DFT results

Q: What does PBE+D3 give for wurtzite ZnTe?
A: The VRH shear modulus G is 22.98 GPa, the Hill-averaged Young's modulus is 59.62 GPa, the elastic tensor component C11 is 81.95 GPa, the elastic tensor component C12 is 36.87 GPa and the elastic tensor component C13 is 26.22 GPa.
In experiments on ZnTe (F-43m), the shear modulus is 23.5 GPa and the Young's modulus is 61.1 GPa.

Q: What does MACE-MPA-0 (machine-learned potential) give for Mg3PAs [Cmme, #67]?
A: The VRH shear modulus G is 27.16 GPa, the Hill-averaged Young's modulus is 69.60 GPa, the ν_VRH is 0.281, the longitudinal wave velocity of the polycrystalline aggregate is 5.865 km/s, the S-wave velocity of the polycrystalline material is 3.236 km/s and the Debye temperature derived from elastic moduli is 378.1 K.

Q: What does r²SCAN give for hexagonal CdTe [P63mc, #186]?
A: The VRH shear modulus G is 13.59 GPa, the Hill-averaged Young's modulus is 36.65 GPa, the elastic tensor component C11 is 59.14 GPa, the elastic tensor component C12 is 33.17 GPa and the elastic tensor component C13 is 27.01 GPa.
In the lab, CdTe (F-43m) shows a shear modulus of 14.2 GPa. In the lab, CdTe (zincblende, F-43m) shows a Young's modulus of 37 GPa.

Q: What does SevenNet-l3i5 (machine-learned potential) give for vanadium titanium silicide (VTi2Si6) [Fmmm, #69]?
A: The VRH shear modulus G is 38.30 GPa and the Hill-averaged Young's modulus is 105.2 GPa.

Task: estimate the PBEsol result for InAlAsBi [R3m, #160] (remark: doubtful).
Answer: VRH shear modulus G 22.63 GPa, Hill-averaged Young's modulus 58.88 GPa, elastic tensor component C11 83.04 GPa, elastic tensor component C12 37.39 GPa, elastic tensor component C13 27.30 GPa and elastic tensor component C33 93.34 GPa

Task: estimate the PET-OMAD-S (machine-learned potential) result for YIn2AlN4 [P2/m].
Answer: VRH shear modulus G 93.54 GPa, Hill-averaged Young's modulus 235.0 GPa, ν_VRH 0.256, longitudinal wave velocity of the polycrystalline aggregate 6.421 km/s, S-wave velocity of the polycrystalline material 3.676 km/s and Debye temperature derived from elastic moduli 530.5 K

Q: What does WC give for WC-type VN [P-6m2]?
A: The VRH shear modulus G is 273.4 GPa, the Hill-averaged Young's modulus is 654.5 GPa, the elastic tensor component C11 is 659.4 GPa, the elastic tensor component C12 is 207.2 GPa, the elastic tensor component C13 is 146.0 GPa and the elastic tensor component C33 is 943.7 GPa.
When VN (NaCl type, Fm-3m) is measured, the shear modulus is 142 GPa. When VN (cubic, Fm-3m) is measured, the Young's modulus is 380 GPa (298 K).

Q: What does PET-MAD-S 1.6 (machine-learned potential) give for yttrium aluminum nitride (YAlN2) [P4/mmm, #123]?
A: The VRH shear modulus G is 139.4 GPa, the Hill-averaged Young's modulus is 330.4 GPa, the elastic tensor component C11 is 367.7 GPa, the elastic tensor component C12 is 66.66 GPa, the elastic tensor component C13 is 87.52 GPa and the elastic tensor component C33 is 356.1 GPa.

Q: What does PET-OMat-S (machine-learned potential) give for GeNbCSn [Pmm2] (remark: doubtful: it relaxed to a cell whose proportions differ from the given one's by over 8%)?
A: The VRH shear modulus G is 13.58 GPa, the Hill-averaged Young's modulus is 38.54 GPa, the ν_VRH is 0.419, the longitudinal wave velocity of the polycrystalline aggregate is 4.001 km/s, the S-wave velocity of the polycrystalline material is 1.496 km/s and the Debye temperature derived from elastic moduli is 185.4 K.

Q: What does PET-OMat-S+D3(BJ) (machine-learned potential) give for potassium barium iodide (KBaI3) [R-3, #148]?
A: The VRH shear modulus G is 2.32 GPa, the Hill-averaged Young's modulus is 6.52 GPa, the total-energy difference E − E_P4/mbm is -75.96 meV atom⁻¹, the ν_VRH is 0.404, the longitudinal wave velocity of the polycrystalline aggregate is 1.987 km/s and the S-wave velocity of the polycrystalline material is 0.797 km/s.

Q: What does Stillinger-Weber (force field) give for Hg3S2Se [P31m, #157]?
A: The VRH shear modulus G is 22.25 GPa, the Hill-averaged Young's modulus is 59.65 GPa, the elastic tensor component C11 is 93.80 GPa, the elastic tensor component C12 is 49.05 GPa, the elastic tensor component C13 is 44.31 GPa and the elastic tensor component C33 is 98.17 GPa.

Q: What does PBE give for CdHg2S3 [P3m1] (remark: doubtful: the k-mesh, or the interpolation on it, may be too coarse)?
A: The VRH shear modulus G is 15.23 GPa, the Hill-averaged Young's modulus is 41.59 GPa, the elastic tensor component C11 is 77.82 GPa, the elastic tensor component C12 is 41.87 GPa, the elastic tensor component C44 is 13.23 GPa and the ν_VRH is 0.365.